Calculated properties

Formula  Space group  System  Functional  Result
CdTe  -  +3% shear deformation between [001] and [110]  PET-OMat-S (machine-learned potential)  ΔE vs. the undeformed cell 1.835 meV atom⁻¹; shear stress 0.556 GPa
Ca4Si2Se7S  #6  under biaxial strain of +1.6% in the (100) plane, other dimensions fixed  vdW-DF  ΔE vs. the undeformed cell 3.281 meV atom⁻¹; direction-averaged in-plane stress σip (positive for tension) 1.152 GPa
GeSi7  #156  under biaxial strain of -1% in the (10-10) plane  OFR2  ΔE vs. the undeformed cell 2.962 meV atom⁻¹; direction-averaged in-plane stress σip (positive for tension) -2.218 GPa
wurtzite CdS  #186  +2% [11-20] uniaxial strain, lateral dimensions fixed  PBEsol  ΔE vs. the undeformed cell 2.135 meV atom⁻¹; tension-positive uniaxial stress 1.683 GPa
GeC  #166  under biaxial strain of -0.5% in the (0001) plane  GFN1-xTB (tight binding)  ΔE vs. the undeformed cell 0.690 meV atom⁻¹; direction-averaged in-plane stress σip (positive for tension) -1.734 GPa
LiSc2NbO6  R3  +1.5% biaxial strain in the (0001) plane  LDA  ΔE vs. the undeformed cell 4.923 meV atom⁻¹; direction-averaged in-plane stress σip (positive for tension) 4.705 GPa
InAl3Sb4  #121  under biaxial strain of +2% in the (100) plane, other dimensions fixed  r²SCAN  ΔE vs. the undeformed cell 8.723 meV atom⁻¹; direction-averaged in-plane stress σip (positive for tension) 2.175 GPa
CsPSSe2  #71  +1.6% [100] uniaxial strain, lateral dimensions fixed  r²SCAN+SOC  ΔE vs. the undeformed cell 0.665 meV atom⁻¹; tension-positive uniaxial stress 0.373 GPa
BeMgZn2S4  #111  under biaxial strain of -0.5% in the (100) plane  AM05  ΔE vs. the undeformed cell 0.387 meV atom⁻¹; direction-averaged in-plane stress σip (positive for tension) -0.475 GPa
pyroxene-type BiGaO3  -  [001] axis strained uniaxially by +1.2%  PET-OMAD-S (machine-learned potential)  ΔE vs. the undeformed cell 0.351 meV atom⁻¹; tension-positive uniaxial stress 0.674 GPa
CoPt2Al4  #166  under biaxial strain of +2.4% in the (0001) plane  MACE-MPA-0 (machine-learned potential)  ΔE vs. the undeformed cell 15.47 meV atom⁻¹; direction-averaged in-plane stress σip (positive for tension) 6.721 GPa
Ag2CdGeTe2Se2  #5  under biaxial strain of +1.5% in the (100) plane, other dimensions fixed  PBEsol  ΔE vs. the undeformed cell 3.968 meV atom⁻¹; direction-averaged in-plane stress σip (positive for tension) 1.454 GPa
CaS  #194  [11-20] axis strained uniaxially by +1%  PBEsol  ΔE vs. the undeformed cell 0.616 meV atom⁻¹; tension-positive uniaxial stress 0.878 GPa
MgCdHg3S5  #160  under biaxial strain of -4.5% in the (10-10) plane  PET-MAD-S 1.6 (machine-learned potential)  ΔE vs. the undeformed cell 21.37 meV atom⁻¹; direction-averaged in-plane stress σip (positive for tension) -3.116 GPa
SnSi6C  P-42m  -2.4% biaxial strain in the (001) plane  MACE-MPA-0 (machine-learned potential)  ΔE vs. the undeformed cell 6.656 meV atom⁻¹; direction-averaged in-plane stress σip (positive for tension) -2.360 GPa
wurtzite ZnS  -  under biaxial strain of -1% in the (10-10) plane  CHGNet 0.3.0+D3(BJ) (machine-learned potential)  ΔE vs. the undeformed cell 1.483 meV atom⁻¹; direction-averaged in-plane stress σip (positive for tension) -1.174 GPa
In2Al2P3As  #115  [110] axis strained uniaxially by +3%  r²SCAN  ΔE vs. the undeformed cell 5.030 meV atom⁻¹; tension-positive uniaxial stress 2.355 GPa
Al4NP2Sb  #115  under biaxial strain of +0.8% in the (110) plane  r²SCAN  ΔE vs. the undeformed cell 1.172 meV atom⁻¹; direction-averaged in-plane stress σip (positive for tension) 1.220 GPa
Na2LiTlI4  #65  under biaxial strain of -1% in the (010) plane  PBEsol  ΔE vs. the undeformed cell 0.989 meV atom⁻¹; direction-averaged in-plane stress σip (positive for tension) -0.459 GPa
delafossite LaCuO2  -  [11-20] axis strained uniaxially by +3%  MS1  ΔE vs. the undeformed cell 5.702 meV atom⁻¹; tension-positive uniaxial stress 3.369 GPa
Tl2Ga2Se3Te  R3m  +2.4% biaxial strain in the (0001) plane, other dimensions held  rVV10  ΔE vs. the undeformed cell 7.923 meV atom⁻¹; direction-averaged in-plane stress σip (positive for tension) 1.647 GPa
cubic Sr2Si  Fm-3m  +0.8% biaxial strain in the (001) plane  vdW-DF-cx  ΔE vs. the undeformed cell 1.034 meV atom⁻¹; direction-averaged in-plane stress σip (positive for tension) 0.575 GPa
In4AsPSb2  #8  +3.6% shear deformation between [010] and [100]  vdW-DF3-opt2  ΔE vs. the undeformed cell 2.216 meV atom⁻¹; shear stress 0.637 GPa
Cd4Hg2STe5  #156  under biaxial strain of +2% in the (0001) plane, other dimensions fixed  Stillinger-Weber (force field)  ΔE vs. the undeformed cell 8.465 meV atom⁻¹; direction-averaged in-plane stress σip (positive for tension) 2.028 GPa
AgAlSe2  #156  under biaxial strain of -0.5% in the (0001) plane  r²SCAN  ΔE vs. the undeformed cell 0.481 meV atom⁻¹; direction-averaged in-plane stress σip (positive for tension) -0.680 GPa
VRuCoSi3  #160  under biaxial strain of +1% in the (0001) plane  SevenNet-0 (machine-learned potential)  ΔE vs. the undeformed cell 0.409 meV atom⁻¹; direction-averaged in-plane stress σip (positive for tension) 0.304 GPa
InGaAl2P4  #38  under biaxial strain of +1% in the (001) plane  r²SCAN  ΔE vs. the undeformed cell 1.675 meV atom⁻¹; direction-averaged in-plane stress σip (positive for tension) 1.251 GPa
LaPbO2Br  #107  under biaxial strain of +1% in the (001) plane  PBEsol  ΔE vs. the undeformed cell 1.643 meV atom⁻¹; direction-averaged in-plane stress σip (positive for tension) 1.222 GPa
AlAs  P42/mnm  -1.2% uniaxial strain along [110]  PBEsol  ΔE vs. the undeformed cell 0.726 meV atom⁻¹; tension-positive uniaxial stress -0.790 GPa
La3CuSnSe7  #173  [11-20] axis strained uniaxially by -1.5%  PET-MAD-S 1.6+D3(BJ) (machine-learned potential)  ΔE vs. the undeformed cell 1.071 meV atom⁻¹; tension-positive uniaxial stress -0.864 GPa
Si3Ge2Sn  #119  [001] axis strained uniaxially by -2.4%  r²SCAN  ΔE vs. the undeformed cell 4.370 meV atom⁻¹; tension-positive uniaxial stress -2.421 GPa
double perovskite NaLa2TaO6  -  +1.5% shear deformation between [010] and [100]  r²SCAN+SOC  ΔE vs. the undeformed cell 0.549 meV atom⁻¹; shear stress 0.843 GPa